| Compound | Space group | Method | Atomic volume [Å³/atom] |
|---|---|---|---|
| ordered Mg0.2Hg0.8S | P63mc | SevenNet-0+D3(BJ) (machine-learned potential) | 25.3 |